Computed values

compound, case, functional, remark, Rice-Wang change in the work of separation per solute atom (negative if embrittling) (solute at its most stable site on either fracture surface) [eV]
Li at the Σ5 symmetric tilt grain boundary with [001] tilt axis and (310) GB plane in bcc Mo, one solute atom per 0.78 nm², PBEsol, only its sign in r2SCAN was checked against measurements, -1.94